With DFT-r2SCAN, we obtain for SrPbSn2O6 (space group R3) a cell volume per atom of 15.1 Å³ per atom.